DFT results

We ran PET-OMAD-S (machine-learned potential) on GaIn3N6Sc2 in C2/m and found that its bulk modulus is 182 GPa.
When LiZnAs in P63mc is calculated with PET-OMAD-S (machine-learned potential), the formation energy is -0.5 eV/atom.
We ran r2SCAN on Ca2Se4TeZn3 in Imm2 and found that its calculated smallest direct gap is 1.576 eV.
We ran PBEsol on InO3Sb in R3m and found that its mean electron effective mass is 0.44 m_e.
We ran PET-OMat-S (machine-learned potential) on RuPdAs in F-43m and found that its shear modulus (Hill average) is 72.83 GPa, its Young's modulus (Hill average) is 191.6 GPa, its elastic constant C11 is 313.9 GPa, its elastic constant C12 is 103.0 GPa, its elastic constant C44 is 56.65 GPa and its Poisson's ratio (Hill average) is 0.316.
When Al3GaSb4 in P3m1 is calculated with r2SCAN, the calculated band gap is 0.8 eV.
When zinc-blende cadmium(II) selenide in F-43m (-2.4% uniaxial strain along [111]) is calculated with r2SCAN, the mean lattice thermal conductivity at 300 K is 8.191 W/(m K), the lattice thermal conductivity across the c axis at 300 K is 8.284 W/(m K), the lattice thermal conductivity along the c axis at 300 K is 8.006 W/(m K) and the mean lattice thermal conductivity at 300 K with a single isotope of each element is 8.497 W/(m K). In experiments on unstrained CdSe (P63mc), the thermal conductivity is 0.063 W/(cm K) (300 K). In experiments on unstrained CdSe (hexagonal, point group 6mm, P63mc), the thermal conductivity is 6.2 W/(m K) (single crystal, in the basal plane, 293 K) and the thermal conductivity is 6.9 W/(m K) (single crystal, along c, 293 K).
We ran HISS on IrNi3Y2 in R-3m and found that its calculated band gap is 0.0 eV.